Calculated properties

In₂Rh₃Y (P3̄m1) by DFT (r2SCAN) => formation energy -0.7 eV atom⁻¹